Simulation summary

PBE predicts that Ca2Ge2MgPb [P-4m2, no. 115] (+2.4% biaxial strain in the (110) plane) (remark: doubtful) has an electronic DOS in a window of about ±0.2 eV centered on the Fermi energy of 0.187 states/eV per atom.